First-principles data

At the PBE0-D3(BJ)//ωB97X-D3(BJ) level, the Ga(SiH<sub>3</sub>) + SiH<sub>3</sub> dissociation channel of the isolated Ga(SiH<sub>3</sub>)<sub>2</sub> molecule (remark: not checked against measurements) shows a bond dissociation energy at 0 K of 1.52 eV.
According to PBE0-D3(BJ)//ωB97X-D3(BJ), the dissociation of ClO<sub>3</sub> into ClO<sub>2</sub> and O in the gas phase (remark: not checked against measurements) has a bond dissociation energy at 0 K of 1.64 eV.
According to ωB97M-V//ωB97X-D3(BJ), the dissociation of CH<sub>2</sub>FBr into CHFBr and H in the gas phase (remark: not checked against measurements) has a bond dissociation energy at 0 K of 4.22 eV.
According to ωB97M-V//ωB97X-D3(BJ), the gas-phase dissociation SbH2Et → SbH2 + C2H5 (remark: not checked against measurements) has a bond dissociation energy at 0 K of 2.24 eV.
At the PBE0-D3(BJ)//ωB97X-D3(BJ) level, the gas-phase dissociation RuCpEt → RuCp + C2H5 (remark: not checked against measurements) shows a bond dissociation energy at 0 K of 3.04 eV.
At the CCSD(T)//ωB97X-D3(BJ) level, the gas-phase dissociation HfMe(OMe) → HfMe + OCH3 (remark: not checked against measurements) shows a bond dissociation energy at 0 K of 5.29 eV.
At the ωB97M-V//ωB97X-D3(BJ) level, the gas-phase dissociation nacnac → CH3NC(CH3)CHCCH3 + NMe (parent molecule: the neutral radical of the N,N'-dimethyl-2,4-pentanediiminato ligand) (remark: not checked against measurements) shows a bond dissociation energy at 0 K of 4.14 eV.
At the r2SCAN-D4//ωB97X-D3(BJ) level, the dissociation of H<sub>2</sub>CN into CH<sub>2</sub> and N in the gas phase (parent molecule: methaniminyl radical) (remark: not checked against measurements) shows a bond dissociation energy at 0 K of 6.23 eV.